Calculated properties

Al2GaBNP3 (space group Amm2) by DFT-PBEsol -> mean distance from Al to its nearest neighbour 1.900 Å
AlGaNP (space group Pmn2_1) by DFT-PBEsol -> mean distance from Al to its nearest neighbour 1.894 Å